Task: estimate the DFT (LDA) result for the (100) surface of Y2RhNiAl [Imm2] (8.2 Å film) (remark: doubtful: it includes the strain energy of another functional's geometry).
Answer: specific surface energy 1.63 J m-2

Task: estimate the DFT-PBEsol result for a neutral Nb vacancy (site 2 of 4) in TaNb4TiC3 [Cm] (36-atom cell, from the pure elements).
Answer: formation energy E_f 5.12 eV

Task: estimate the DFT-r2SCAN result for orthorhombic La₃SiC₂O₉F₃ [Amm2] (remark: doubtful).
Answer: directionally averaged hole effective mass (harmonic mean) 2.826 m₀

Task: estimate the DFT (LDA) result for the (010) surface of orthorhombic gallium sesquioxide (Ga₂O₃) [Pbcn] (t_film = 10.0 Å) (remark: doubtful: it includes the strain energy of another functional's geometry).
Answer: specific surface energy 1.87 J m-2